{"formula": "monoclinic MoReS4", "sg": "Cm, no. 8", "case": "freestanding sheet, 2 layers", "xc": "HSE03", "calculated E_g [eV]": 0.69}
{"formula": "cubic Ti2MoAu", "sg": "Fm-3m, no. 225", "case": "(110)-oriented surface, 8.9 Å film", "xc": "HISS", "calculated E_g [eV]": 0.00}
{"formula": "Y4Al3GaO12", "sg": "P-1", "xc": "DFT-PBEsol", "calculated E_g [eV]": 5.50}
{"formula": "triclinic V9Se8", "sg": "P1, no. 1", "xc": "DFT-HSE06", "calculated E_g [eV]": 0.00}